Computed values

Formula, Space group, Functional, Result
Ba2CrSnO6, I4/mmm, r2SCAN+U, Cr quadrupolar coupling magnitude 24.8 MHz; highest Cr NQR frequency 12.4 MHz; EFG tensor eigenvalue V_zz for Sn -6.22 ×10²¹ V/m²; asymmetry parameter η of the Sn EFG tensor 0.02
KBeScS3, Cmcm, r2SCAN, Be quadrupolar coupling magnitude 0.414 MHz; highest Be NQR frequency 0.215 MHz; EFG tensor eigenvalue V_zz for Sc 2.33 ×10²¹ V/m²; asymmetry parameter η of the Sc EFG tensor 0.07; Sc quadrupolar coupling magnitude 12.4 MHz; highest Sc NQR frequency 2.65 MHz
ferroelectric NaNO2, -, r2SCAN, N quadrupolar coupling magnitude 6.02 MHz; highest N NQR frequency 5.06 MHz; EFG tensor eigenvalue V_zz for O -19.7 ×10²¹ V/m²; asymmetry parameter η of the O EFG tensor 0.55; O quadrupolar coupling magnitude 12.2 MHz; highest O NQR frequency 3.48 MHz
(NH4)2AlB5O10·4H2O, C2221, r2SCAN, Al quadrupolar coupling magnitude 3.04 MHz; highest Al NQR frequency 0.808 MHz
NiPt6Sb, Fmmm, r2SCAN, Sb quadrupolar coupling magnitude 89.0 MHz; highest Sb NQR frequency 26.1 MHz
Sr2Pt3GeSi4, P-4m2, r2SCAN, Ge quadrupolar coupling magnitude 72.0 MHz; highest Ge NQR frequency 12.0 MHz
La2MnPd3P4, P-4m2, r2SCAN, Mn quadrupolar coupling magnitude 5.32 MHz; highest Mn NQR frequency 1.59 MHz
La2Rh3ZnP4, P-4m2, r2SCAN, Zn quadrupolar coupling magnitude 2.13 MHz; highest Zn NQR frequency 0.639 MHz